First-principles data

| Crystal | Space group | Functional | Result |
|---|---|---|---|
| CuNiSc | Cmcm, No. 63 | DFT-r2SCAN | resistivity times mean free path along worst axis 15.2 ×10⁻¹⁶ Ω m² |
| MnNiTa | Imma, No. 74 | DFT-r2SCAN | elastic constant (C11) 321 GPa; elastic constant (C12) 83.1 GPa; elastic constant (C13) 128 GPa; elastic constant (C22) 359 GPa; elastic constant (C23) 120 GPa; elastic constant (C33) 326 GPa |
| AsP2Sc4Se | P2/m, No. 10 | DFT-r2SCAN | mean interband ε2 from 800 to 2500 nm 3.5 |
| In6Pd5Rh | Cmmm, No. 65 | DFT-r2SCAN | mean Bader basin volume (Rh) 18.8 Å³; mean Bader basin volume (Pd) 18.4 Å³; mean Bader basin volume (In) 16.1 Å³ |
| IrNiO6Sb | P4_2nm, No. 102 | r²SCAN+U shifted to the HSE06 gap | refractive index at long wavelengths 2.66; electronic permittivity 7.07; refractive index at 589 nm 2.94; birefringence at long wavelengths 0.107; birefringence at 589 nm 0.650; onset of direct absorption at 1 per μm 1.79 eV |
| Sc4SeTe4 | C2/m, No. 12 | r²SCAN+rVV10 | elastic constant (C11) 94.9 GPa; elastic constant (C12) 38.7 GPa; elastic constant (C13) 27.8 GPa; elastic constant (C22) 105 GPa; elastic constant (C23) 21.1 GPa; elastic constant (C33) 115 GPa |
| RhRu5Sc6 | Immm, No. 71 | DFT-r2SCAN | interband ε2 (0.5 eV) 29; interband ε2 (0.75 eV) 13; interband ε2 (1 eV) 5.3; interband ε2 (1.25 eV) 4.6; interband ε2 (1.5 eV) 4.8; interband ε2 (2 eV) 8.7 |
| Ga4PdPt3Sr2 | P-4m2, No. 115 | DFT-r2SCAN | permittivity at 633 nm (ε1) -10; permittivity at 633 nm (ε2) 15 |